Computed values

We ran LDA on TiSn4S8Se2 (space group C2/m) (remark: doubtful: it includes the strain energy of another functional's geometry) and found that its E_form is -0.64 eV atom⁻¹.

When Ni2CoFe3Ge3 (space group Amm2, #38) is calculated with HSE06, the density of states within about 0.4 eV of the Fermi energy is 0.268 states/eV per atom, the spin polarization ratio near the Fermi energy is -4.80 % and the largest local spin magnetic moment μ_spin is 3.118 μ_B.

We ran vdW-DF-cx on a La dopant on a vanadium site (La_V) in scheelite-type lutetium vanadate (with 25% lanthanum) and found that its net μ_spin per cell is 2 μ_B and its largest local spin magnetic moment μ_spin is 0.560 μ_B.

When a Cd dopant on a Ti site (CdTi) (next to 9 Pd and 5 Ti) in Pd5Ti3 (space group P4/mmm, #123) (with 16.7% cadmium) is calculated with r²SCAN, the density of states within about 0.4 eV of the Fermi energy is 0.639 states/eV per atom.

When the (010) face of RbO2F2 (space group C2/m, #12) (4.4 Å thick) is calculated with PBEsol, the mean nearest-neighbour distance is 1.789 angstrom, the slab thickness between the outermost nuclei is 2.059 angstrom and the minimum nearest-neighbour distance is 1.175 angstrom.

When the (001) face of Ag2Pd3Pt (space group P2_1/m, #11) (8.4 Å thick) is calculated with PBEsol, the computed E_g is 0.00 eV.

We ran PBEsol on Pb2Pt5Hf (space group I4/mmm, #139) and found that its isotropic aggregate V_S is 1.427 km s⁻¹ and its Debye temperature from elastic wave velocities is 183.7 K.

When a neutral Bi vacancy (site 1 of 2) in CaBi2ZrO6 (space group R3) (30-atom cell) is calculated with HSE06, the average displacement of first-nearest-neighbor atoms away from the defect site is 0.321 angstrom and the maximum displacement of a host atom from its unrelaxed position is 0.745 angstrom.

When Ga2Cu2LaMg (space group P-3m1, #164) is calculated with MACE-MPA-0 (machine-learned potential), the single-crystal elastic constant C44 is 30.06 GPa, the VRH Poisson's ratio is 0.272, the polycrystalline P-wave velocity is 4.206 km s⁻¹, the isotropic aggregate V_S is 2.355 km s⁻¹ and the Debye temperature from elastic wave velocities is 290.6 K.

We ran HISS on a (10-10) slab of Ga3Pt2Sc3 (~12 Å thick, indexed on the ordered crystal's axes, outermost Pt replaced by Ni) and found that its density of states within about 0.2 eV of the Fermi energy is 0.508 states/eV per atom.

When a (10-10) film of Cs2LaAgI6 (about 7 Å thick, with Cl for the outermost I) is calculated with r²SCAN, the electron affinity χ is 2.00 eV.

We ran r²SCAN on SnAg2STe2 (space group Cmc2_1, #36) and found that its E_form is -0.19 eV atom⁻¹.

We ran HSE06 on Pd substituting for Au (site 1 of 3) in PtAu3 (space group Pmm2) (1 in 24) and found that its density of states within about 0.4 eV of the Fermi energy is 0.313 states/eV per atom.

When the (10-10) face of Ga6ScY2 (space group P6/mmm, #191) (6.3 Å thick) is calculated with r²SCAN, the density of states within about 0.2 eV of the Fermi energy is 0.670 states/eV per atom.

When a (110) slab of MnInI3 (~8 Å thick, indexed on the ordered crystal's axes, outermost I replaced by Br) is calculated with HSE06, the net magnetic moment μ is 1.00 Bohr magnetons per atom.

We ran PBEsol on the (100) surface of Cu2NiO3 (space group Pmmn) (3.9 Å film) (remark: not the ground state; doubtful) and found that its γ_surf is 0.76 J/m^2.